Computed values

According to r2SCAN+U shifted to the HSE06 gap, Cr₃Co₃Te₂O₁₆ (space group Cm, #8) has a real part of the complex refractive index at 589 nm of 2.23 and a refractive-index anisotropy at 589 nm of 1.898.
At the r2SCAN+rVV10 shifted to the HSE06 gap level, Y₂SiCl₂ (space group R3̄m, #166) shows a real part of the complex refractive index at 589 nm of 1.91.